Formula & System & Method & Bader charge of Ru (ground state) [e] \\
\hline
1 ML H(fcc)/Ru(0001) & Ru atom (in a molecule with no bond to the surface; bonded to 10 C) of intact adsorbed Ru(EtCp)2, coverage = 0.99/nm2 & r²SCAN on r²SCAN+rVV10 geometries & 0.62 \\